| formula | symmetry | case | functional | remark | result |
|---|---|---|---|---|---|
| Mn3Ir | No. 194 | at 2 gigapascals | PBEsol | - | elastic constant C33 659.4 GPa; elastic constant C44 188.8 GPa; Poisson's ratio νH in the Hill approximation 0.266; speed of sound (longitudinal, polycrystalline) 6.676 km s⁻¹; transverse sound velocity vt of the polycrystalline aggregate 3.768 km s⁻¹; Debye characteristic temperature from elastic data 557.6 K |
| Ga4AlSb5 | No. 8 | - | PBEsol | doubtful: it relaxed to a cell whose proportions differ from the given one's by over 8% | elastic constant C33 104.4 GPa; elastic constant C44 26.84 GPa; Poisson's ratio νH in the Hill approximation 0.255; hardness (Vickers, empirical estimate) 4.613 GPa; speed of sound (longitudinal, polycrystalline) 4.190 km s⁻¹; transverse sound velocity vt of the polycrystalline aggregate 2.403 km s⁻¹ |